Cd2GeSiAs3P (space group P1) / WC (remark: doubtful: it includes the strain energy of another functional's geometry) / energy of mixing from Cd2GeSiP4 and Cd2GeSiAs4 in the I-4 structure: 2.612 meV/atom